Simulation summary

At the HSE06 on r2SCAN+rVV10 geometries level, wurtzite AlN with Mg on 18.8% of the cation sites and compensating vacancies on 6.25% of the N sites (stress-free, one quasi-random Al39Mg9N45 cell, lowest unconstrained path found for polarization reversal in 48 formula units) shows a calculated band gap (at the transition state) of 1.97 eV. According to DFT (r2SCAN), HfO2 + 6.25 at.% La + 6.25 at.% V (cation basis), orthorhombic Pbca, antipolar (zero external stress, random alloy modelled by one Hf28La2V2O64 SQS) (remark: not checked against measurements) has a calculated band gap (counting any defect levels) of 1.83 eV. At the HSE06 on r2SCAN+rVV10 geometries level, polar o-Hf0.5Zr0.5O2 co-doped on the cation sublattice with Ge (3.12%) and Ce (3.12%) (zero external stress, single Hf15Zr15GeCeO64 SQS cell, concerted ferroelectric switching via tetragonal geometry) shows a calculated band gap (at the transition state) of 4.09 eV. At the HSE06 on r2SCAN+rVV10 geometries level, Sn-doped polar orthorhombic ZrO2 (Pca2₁) with Sn on 6.25% of cation sites ((001) thin film under -2% biaxial strain, one quasirandom Zr30Sn2O64 supercell) (remark: not checked against measurements) shows a calculated band gap (counting any defect levels) of 5.41 eV. According to DFT (LDA), HfO2 in the monoclinic P21/c phase, anion-doped with S on 6.25% of anion sites (σ = 0, Hf32O60S4 supercell) (remark: not checked against measurements) has a calculated band gap (counting any defect levels) of 2.37 eV. At the HSE06 on r2SCAN+rVV10 geometries level, zinc blende GaN with Zn on 12.5% of the cation sites and Ge on 12.5% of the cation sites (stress-free, one quasi-random Ga36Zn6Ge6N48 cell) (remark: this method missed its lab check) shows a calculated band gap (counting any defect levels) of 2.47 eV. At the HSE06 on r2SCAN+rVV10 geometries level, Hf0.75Zr0.25O2 (polar orthorhombic Pca2₁) doped with Gd on 12.5% of the cation sublattice and charge-balanced by vacancies on 3.12% of O sites (all stresses relaxed to zero, one SQS model Hf21Zr7Gd4O62, homogeneous (not domain-wall) switching with polar and spacer layers swapped) (remark: 4f levels left out) shows a calculated band gap (at the transition state) of 5.33 eV. According to HSE06 on r2SCAN+rVV10 geometries, a bilayer of BiTeCl (Te-Bi-Cl from the bottom) in AbC BcA stacking (sites lettered from the bottom, anions in capitals) (remark: not checked against measurements) has a calculated band gap of 1.51 eV.